Task: estimate the r2SCAN result for Li_{Zr} in ordered Hf0.5Zr0.5O2 in Cmmm.
Answer: unpaired-spin count for q = +2 1, unpaired-spin count for q = +1 0.0, unpaired-spin count for q = -2 1, unpaired-spin count for q = -3 0.0 and Li site-projected magnetic moment inside the PAW augmentation sphere, defect charge +2 0.00 μ_B

Q: What does r2SCAN+rVV10 give for Bi_{Te} in ordered Mg0.75Cd0.25Te in P-43m (chemically ordered alloy) (remark: the spin is unsure)?
A: The unpaired-spin count for q = +3 is 0.0, the unpaired-spin count for q = +2 is 1, the unpaired-spin count for q = +1 is 2, the unpaired-spin count for q = 0 is 1, the unpaired-spin count for q = -1 is 0.0 and the Bi site-projected magnetic moment inside the PAW augmentation sphere, defect charge +2 is 0.46 μ_B.

Q: What does r2SCAN give for K on Sc's site in cubic Sc2O3 in Ia-3 (on the 8a site with 6 O neighbours at a mean 2.12 Å)?
A: The unpaired-spin count for q = -1 is 1 and the unpaired-spin count for q = -2 is 0.0.

Task: estimate the r2SCAN+rVV10 result for Mn_{Cd} in wurtzite CdS in P6_3mc.
Answer: unpaired-spin count for q = +1 4, unpaired-spin count for q = 0 5, Mn site-projected magnetic moment inside the PAW augmentation sphere, defect charge +1 4.03 μ_B and Mn site-projected magnetic moment inside the PAW augmentation sphere, defect charge 0 4.35 μ_B

Task: estimate the r2SCAN result for Sn_{Se} in ordered Mg0.125Zn0.875Se in F-43m (site 16e of an ordered alloy, 4 Zn neighbours, ⟨d⟩ = 2.47 Å) (remark: the spin is unsure).
Answer: unpaired-spin count for q = +4 0.0, unpaired-spin count for q = 0 2, unpaired-spin count for q = -1 1, unpaired-spin count for q = -2 0.0 and Sn site-projected magnetic moment inside the PAW augmentation sphere, defect charge 0 0.51 μ_B

Task: estimate the r2SCAN result for S_{N} in Si2CN4 in Aea2 (substitutional site 8b, coordination number 1 with C ligands, mean bond length at the site 1.21 Å).
Answer: unpaired-spin count for q = -2 1 and S site-projected magnetic moment inside the PAW augmentation sphere, defect charge -2 0.00 μ_B

Q: What does r2SCAN give for Ir_{Hf} in monoclinic HfO2 (remark: the spin is unsure)?
A: The unpaired-spin count for q = -5 is 0.0.

Task: estimate the r2SCAN+rVV10 result for Ni_{i} in γ-InSe in R3m (remark: a lower state may be missing).
Answer: unpaired-spin count for q = +1 1, unpaired-spin count for q = 0 0.0 and Ni site-projected magnetic moment inside the PAW augmentation sphere, defect charge +1 0.53 μ_B

Task: estimate the r2SCAN result for Li on Ga's site in luzonite Ga3AlAs4 in P-43m (an ordered alloy) (remark: the spin is unsure).
Answer: unpaired-spin count for q = 0 2, unpaired-spin count for q = -1 1, unpaired-spin count for q = -2 0.0, Li site-projected magnetic moment inside the PAW augmentation sphere, defect charge 0 0.04 μ_B and Li site-projected magnetic moment inside the PAW augmentation sphere, defect charge -1 0.02 μ_B

Q: What does r2SCAN+rVV10 give for K_{Al} in ordered AlSb0.75As0.25 in P-43m (chemically ordered alloy) (remark: the spin is unsure)?
A: The unpaired-spin count for q = +1 is 1, the unpaired-spin count for q = -1 is 1, the unpaired-spin count for q = -2 is 0.0, the K site-projected magnetic moment inside the PAW augmentation sphere, defect charge +1 is 0.03 μ_B and the K site-projected magnetic moment inside the PAW augmentation sphere, defect charge -1 is 0.02 μ_B.

Q: What does r2SCAN give for Hf on Al's site in GaAl3P4 in P-43m (an ordered alloy)?
A: The unpaired-spin count for q = +1 is 0.0 and the unpaired-spin count for q = 0 is 1.

Q: What does r2SCAN give for Si on O's site in rhombohedral LaAlO3 in R-3c?
A: The unpaired-spin count for q = -2 is 0.0, the Si site-projected magnetic moment inside the PAW augmentation sphere, defect charge +3 is 0.24 μ_B and the Si site-projected magnetic moment inside the PAW augmentation sphere, defect charge -1 is 0.23 μ_B.